Computed values

(101) surface of α-cristobalite SiO2 with a single-silanol density of 4.9 nm⁻², O atom (in C5H14InO; bonded to H, C and In; accepting an H bond from O, donating an H bond to O) of reacted InMe2(OiPr) (turned into C5H14InO (with H from the slab, on O)), coverage 0.61 × 10¹⁴ cm⁻² by r2SCAN ΔSCF on r2SCAN+rVV10 geometries (remark: its lab check passed, but had no case like this; other products may be lower) -> O 1s XPS binding energy referred to the vacuum level of the surface before adsorption and calibrated to a single measured peak 538.90 eV, O 1s binding energy shift relative to the substrate peak 0.93 eV, O 1s core-level shift excluding final-state screening, relative to the same line of the substrate 1.09 eV, final-state (screening) contribution to the O 1s binding energy shift from the substrate line -0.16 eV